vanadium trioxide (space group R3̄m, No. 166) was studied in GGA-PBEsol, where its density of states within about 0.2 eV of the Fermi energy equals 0.417 states/eV per atom. Within MACE-MPA-0 (machine-learned potential), the strontium zirconium titanium oxide Sr₃ZrTi₂O₉ (space group P4/mmm, No. 123) ((001) plane strained biaxially by +0.8%) is found to have an energy relative to the unstrained structure of 1.783 meV per atom and a mean in-plane stress (negative in compression) of 2.671 GPa. Within PET-OMat-S (machine-learned potential), the hafnium zirconium nitride HfZrN (space group Cmmm, No. 65) is found to have an E_f of -1.30 eV atom⁻¹. Within GGA-PBE, the hafnium tantalum carbide HfTa₂C₃ (space group C2/m, No. 12) (uniaxial strain ε = -3% along [010]) is found to have a density of states within about 0.4 eV of the Fermi energy of 0.272 states/eV per atom, an energy relative to the unstrained structure of 16.81 meV per atom and a longitudinal stress in uniaxial tension (+) or compression (−) of -15.69 GPa. the gold zinc tin selenide Au₂ZnSnSe₄ (space group Aem2, No. 39) was studied in GGA-PBEsol, where its density of states within about 0.4 eV of the Fermi energy equals 0.290 states/eV per atom and its energy relative to the ordered I4̄ structure equals 42.40 meV per atom. Within HSE06@PBE, carborundum (space group F4̄3m, No. 216) (in the GeC lattice) is found to have a calculated minimum direct band gap of 5.448 eV. In experiments on unstrained SiC (3C, F-43m), the smallest direct gap is 5.8 eV (X5v-X1c critical point transition, assigned with band calculation, reflectivity). Within GGA-PBEsol, Ge1 Hf2 O8 Si1 (space group I4̄, No. 82) (remark: doubtful) is found to have a hole conductivity effective mass (directional harmonic mean) of 1.430 m₀. Within GGA-PBE, the indium aluminum oxide InAlO₃ (space group R32, No. 155) is found to have an electron effective mass m* of 0.25 m₀.